Task: estimate the LAK on r2SCAN geometries result for a Ga atom (bonded to 4 O; 3.69 Å from the defect) (the lower in coupling of 2 such) at an O vacancy holding two H (charge +2; as one H on metal and a hydroxyl; the missing O was bonded to 4 Ga; nearest metals Ga at 1.8 Å, Ga at 2.1 Å, Ga at 2.2 Å, Ga at 2.4 Å and Ga at 3.3 Å) in glassy Ga2O3 (remark: such values missed their lab check; a learned potential made the glass).
Answer: quadrupole coupling C_Q of ⁷¹Ga -19.0 MHz

Task: estimate the optB88-vdW//r2SCAN+rVV10 result for bis(cyclopentadienyl)dimethylhafnium adsorbed on a full inhibitor layer of pyridine (bound by pyridine → C5H4N* + ½ H2; 4.7 per nm²) on clean W(110) (surface cell area 1.48 nm²) (remark: not checked against measurements).
Answer: molecular adsorption energy (negative if bound) -0.82 eV